α-quartz SiO2 [P3_221, no. 154], platinum-for-silicon substitution (Pt_Si), net spin moment: 1 μB for charge +1, 2 μB for charge 0 / HISS (remark: the spin is unsure; a lower electronic state was found; such values missed their lab check) / lattice relaxation energy in charge state +1, starting from the relaxed structure of charge state 0: 1.18 eV / Huang–Rhys factor on the q = +1 potential energy surface, starting from the q = 0 structure: 43 / effective mode energy in charge state +1, one-dimensional +1/0 configuration coordinate: 21 meV / lattice relaxation energy in charge state 0, starting from the relaxed structure of charge state +1: 1.48 eV / Huang–Rhys factor on the q = 0 potential energy surface, starting from the q = +1 structure: 44 / effective mode energy in charge state 0, one-dimensional +1/0 configuration coordinate: 28 meV
monoclinic HfO2 [P21/c], S on O's site, on the O site with 3 Hf neighbours at a mean 2.08 Å, net spin 1 μB at charge +3 and 0 μB at charge +2 / DFT-r2SCAN (remark: it has rearranged away from the named sites; one charge is never the lowest (negative U); from an extrapolated curve; such values missed their lab check) / lattice relaxation energy in charge state +3, starting from the relaxed structure of charge state +2: 0.95 eV / Huang–Rhys factor on the q = +3 potential energy surface, starting from the q = +2 structure: 21
ordered Hf0.5Zr0.5O2 [Pc, no. 7], platinum-for-hafnium substitution (Pt_Hf), net spin moment: 1 μB for charge -3, 0 μB for charge -4 / DFT-r2SCAN (remark: it has rearranged away from the named sites; one charge is never the lowest (negative U); such values missed their lab check) / lattice relaxation energy in charge state -3, starting from the relaxed structure of charge state -4: 1.35 eV / lattice relaxation energy in charge state -4, starting from the relaxed structure of charge state -3: 1.42 eV
wurtzite AlN [P6_3mc, no. 186], nitrogen vacancy (V_N), net spin moment: 0 μB for charge +1, 1 μB for charge 0 / DFT-r2SCAN (remark: such values missed their lab check) / lattice relaxation energy in charge state +1, starting from the relaxed structure of charge state 0: 0.94 eV / Huang–Rhys factor on the q = +1 potential energy surface, starting from the q = 0 structure: 18 / effective mode energy in charge state +1, one-dimensional +1/0 configuration coordinate: 45 meV / lattice relaxation energy in charge state 0, starting from the relaxed structure of charge state +1: 0.92 eV / Huang–Rhys factor on the q = 0 potential energy surface, starting from the q = +1 structure: 17 / effective mode energy in charge state 0, one-dimensional +1/0 configuration coordinate: 46 meV
alpha-Al2O3 [R-3c], interstitial O, net spin 2 μB at charge +2 and 1 μB at charge +1 / DFT-HSE06 (remark: the same atoms are lower as another defect; the spin is unsure; from an extrapolated curve; such values missed their lab check) / lattice relaxation energy in charge state +2, starting from the relaxed structure of charge state +1: 1.09 eV / Huang–Rhys factor on the q = +2 potential energy surface, starting from the q = +1 structure: 18
wurtzite GaN [P63mc], Zn on Ga's site, net spin 1 μB at charge 0 and 0 μB at charge -1 / DFT-HSE06 (remark: from an extrapolated curve; such values missed their lab check) / lattice relaxation energy in charge state 0, starting from the relaxed structure of charge state -1: 0.30 eV / Huang–Rhys factor on the q = 0 potential energy surface, starting from the q = -1 structure: 7.8
indium gallium zinc oxide (InGaZnO4) [P2/m, no. 10], platinum-for-gallium substitution (Pt_Ga), ordered cations, spin moment of 0 μB in the +1 charge state and 1 μB in the 0 charge state / HISS (remark: a lower electronic state was found; such values missed their lab check) / lattice relaxation energy in charge state +1, starting from the relaxed structure of charge state 0: 1.25 eV / Huang–Rhys factor on the q = +1 potential energy surface, starting from the q = 0 structure: 26 / effective mode energy in charge state +1, one-dimensional +1/0 configuration coordinate: 44 meV / lattice relaxation energy in charge state 0, starting from the relaxed structure of charge state +1: 1.25 eV / Huang–Rhys factor on the q = 0 potential energy surface, starting from the q = +1 structure: 30 / effective mode energy in charge state 0, one-dimensional +1/0 configuration coordinate: 38 meV
baddeleyite (ZrO2), rhenium-for-zirconium substitution (Re_Zr), net spin moment: 2 μB for charge +1, 3 μB for charge 0 / HISS (remark: a lower electronic state was found; such values missed their lab check) / lattice relaxation energy in charge state +1, starting from the relaxed structure of charge state 0: 1.48 eV / Huang–Rhys factor on the q = +1 potential energy surface, starting from the q = 0 structure: 37 / effective mode energy in charge state +1, one-dimensional +1/0 configuration coordinate: 35 meV / lattice relaxation energy in charge state 0, starting from the relaxed structure of charge state +1: 1.82 eV / Huang–Rhys factor on the q = 0 potential energy surface, starting from the q = +1 structure: 63 / effective mode energy in charge state 0, one-dimensional +1/0 configuration coordinate: 26 meV